According to DFT (PBE), Sb$_{4}$Te$_{3}$ (space group R$\bar{3}$m) has a ρ of 6.23 g/cc, a formation energy ΔE$_{cp}$ relative to the most competing phases of 4 meV/atom, an atomisation energy per atom of 2.66 eV atom⁻¹ and a N(E$_{F}$) of 0.032 per eV per atom.
According to r2SCAN meta-GGA, Cr$_{2}$LiF$_{6}$ (space group C2/c) has an E$_{form}$ of -3.0 eV atom⁻¹.
At the r2SCAN+U level, VRuO$_{2}$F$_{6}$ (space group Pc) shows a ρ of 3.44 g/cc and a formation energy ΔE$_{cp}$ relative to the most competing phases of 29 meV/atom.
At the r2SCAN meta-GGA level, KFeN2 (space group C2/c) shows a G of 15 GPa and a Young's modulus (Y) of 38 GPa.
According to DFT (PBE), ZrBr (space group Pnma) has an E$_{form}$ of -0.4 eV atom⁻¹.
At the HSE06 hybrid DFT level, Be$_{2}$RbF$_{5}$ (space group P321) shows a computed energy gap of 9.5 eV.
At the DD-r2SCANH with spin-orbit coupling level, Pb$_{2}$BaTeO$_{6}$ (space group R$\bar{3}$) shows an E$_{g}$^dir − E$_{g}$ (DD-r2SCANH) of 0.21 eV.
At the HSEsol level, SnBa$_{2}$Br$_{3}$Cl$_{3}$ (space group P31m) shows a net magnetization of 0.0 μB per atom.
At the r2SCAN+rVV10 level, ordered Cs₀.₂₅Rb₀.₅K₀.₂₅Cl (space group I4/mmm, #139) shows a net magnetization of 0.0 μB per atom.
According to DFT (PBE), VKF$_{3}$ (space group P$\bar{1}$) has an E$_{form}$ of -2.6 eV atom⁻¹.
At the r2SCAN meta-GGA level, CoB$_{2}$ (space group P6/mmm) shows a ρ of 6.01 g/cc, a formation energy ΔE$_{cp}$ relative to the most competing phases of 275 meV/atom, an atomisation energy per atom of 5.62 eV atom⁻¹ and a N(E$_{F}$) of 0.38 per eV per atom.
At the r2SCAN+rVV10 level, Mn$_{7}$Rb$_{2}$Se$_{8}$ (space group C2) shows a maximum atomic magnetic moment μ$_{max}$ of 4.12 Bohr magnetons, a magnetization of 0.12 T and a magnetic energy difference ΔE = E$_{other}$ − E$_{FM}$ (lowest-energy other order) of -355 meV per magnetic atom.
According to HSE06 hybrid DFT, Rb$_{2}$SiBr$_{6}$ (space group Fm$\bar{3}$m) has a computed energy gap of 2.5 eV.
According to r2SCAN+D4, PCl$_{3}$ (space group P6$_{3}$) has a ρ of 1.91 g/cc and a formation energy ΔE$_{cp}$ relative to the most competing phases of 11 meV/atom.
At the r2SCAN meta-GGA level, Ti3Ni (space group I-42m) shows a net magnetization of 0.0 μB per atom.
At the r2SCAN+rVV10 level, La2CI2 (space group R-3m) shows a ρ of 5.73 g/cc, a formation energy ΔE$_{cp}$ relative to the most competing phases of 168 meV/atom and an atomisation energy per atom of 4.91 eV atom⁻¹.
According to r2SCAN meta-GGA, Ni$_{2}$Ta$_{4}$N (space group Fd$\bar{3}$m) has an E$_{form}$ of -0.7 eV atom⁻¹.
At the r2SCAN+U level, ScFeO$_{3}$ (space group Pm$\bar{3}$m) shows a net magnetization of 0.0 μB per atom.
According to r2SCAN meta-GGA, RbLa3O4Br2 (space group P4/mmm) has an E$_{form}$ of -3.2 eV atom⁻¹.
According to r2SCAN meta-GGA, MoCu$_{3}$O$_{6}$ (space group P1) has a ρ of 5.69 g/cc and an atomisation energy per atom of 4.64 eV atom⁻¹.
At the DFT (PBE) level, PdCo$_{3}$H (space group Pm$\bar{3}$m) shows a maximum atomic magnetic moment μ$_{max}$ of 1.54 Bohr magnetons, a magnetization of 1.18 T, a magnitude of the spin polarization at the Fermi level of 66 % and a magnetic energy difference ΔE = E$_{other}$ − E$_{FM}$ (lowest-energy other order) of 138 meV per magnetic atom.
According to r2SCAN meta-GGA, ReScEuH₆ (space group F-43m) has an E$_{form}$ of -0.5 eV atom⁻¹.
At the r2SCAN meta-GGA level, changchengite (IrBiS) shows a ρ of 12.16 g/cc, a formation energy ΔE$_{cp}$ relative to the most competing phases of -31 meV/atom and an atomisation energy per atom of 4.46 eV atom⁻¹. In experiments on it, the density is 12.41 g/cm³ (pyrite type, 298 K, ordered, X-ray density).
According to r2SCAN meta-GGA, Pt$_{4}$Sb$_{5}$As$_{3}$ (space group R3) has a ρ of 10.58 g/cc, a formation energy ΔE$_{cp}$ relative to the most competing phases of 32 meV/atom, an atomisation energy per atom of 4.19 eV atom⁻¹ and a N(E$_{F}$) of 0.019 per eV per atom.
At the r2SCAN+U level, MnZrF6 (space group P42/m) shows a net magnetization of 0.0 μB per atom.
At the r2SCAN meta-GGA level, NiLaGeH (space group Cc) shows an atomic volume of 16 Å3/atom.
According to r2SCAN meta-GGA, UNa$_{2}$O$_{4}$ (space group Cmmm) has a ρ of 5.11 g/cc, a formation energy ΔE$_{cp}$ relative to the most competing phases of 56 meV/atom and an atomisation energy per atom of 5.47 eV atom⁻¹. When it is measured, the density is 5.71 g/cm³ (orthorhombic).
According to HSE06 hybrid DFT, GaZn$_{2}$Ge$_{2}$As$_{5}$ (space group C2) has a computed minimum direct band gap of 1.01 eV.
According to optB86b-vdW, Na$_{2}$SiBr$_{6}$ (space group Fm$\bar{3}$m) has a ρ of 3.65 g/cc.
At the DFT (PBE) level, BeZnCuBS$_{4}$ (space group I$\bar{4}$) (NSP calculation) shows an atomic volume of 16 Å3/atom.
According to DFT (PBE), InTi$_{3}$B$_{4}$ (space group P$\bar{6}$m2) has an E$_{form}$ of -0.9 eV atom⁻¹.
At the r2SCAN meta-GGA level, YMgOs4B4 (space group F222) (no spin) shows a ρ of 10.76 g/cc, an atomisation energy per atom of 6.61 eV atom⁻¹ and a N(E$_{F}$) of 0.601 per eV per atom.